Simulation summary

With r2SCAN, we obtain for cleavage along a (100) plane doped with Ag at Cu sites in Cu [Fm-3m] (Ag areal density 3.92 nm⁻², i.e. 1 per 4 in-plane primitive cells, uncharged cell, interlayer spacing 1.79 Å at the cut) (remark: this method missed its lab check) a segregation energy per Ag atom from the bulk to the relaxed fracture surface (negative for an embrittler) of -0.68 eV and a relative change in relaxed W_sep vs. the pure crystal of -12.3 %.